| Formula | System | Theory | Remark | Shortest Zr–O bond [Å] | Distance from Zr to its farthest bonded O neighbor [Å] | Length of the Zr-I bond to the adsorbed species [Å] |
|---|---|---|---|---|---|---|
| hydroxylated monoclinic ZrO2(-111), with 4.5 bridging OH per nm² | surface Zr atom (bonded to 6 O, and to I of the adsorbate; 1.5 Å below the adsorbate-free surface's top heavy atom) beside intact adsorbed SiH2I2, coverage 0.75 per nm² | r²SCAN+rVV10 | at best metastable, as a reacted form is lower; a bond of the surface opens | 2.04 | 2.31 | 3.25 |